Within HSE, MnCr₂Ta in F-43m ((111) plane strained biaxially by +1.2%) is found to have a min. optical phonon freq. at Γ (imag. as negative) of 200.4 cm⁻¹.
Within PET-OMat-S (machine-learned potential), MnCo2Al3 in P4/mmm is found to have a min. optical phonon freq. at Γ (imag. as negative) of 158.6 cm⁻¹.
Within HSE, ZrGe in Cmcm is found to have a min. optical phonon freq. at Γ (imag. as negative) of 105.2 cm⁻¹.
Ca₄P₂ClBr in P2/m was studied in GAM, where its min. optical phonon freq. at Γ (imag. as negative) equals 57.91 cm⁻¹, its ε_∞ (isotropic average) equals 5.071 and its mean long-wavelength refractive index equals 2.252.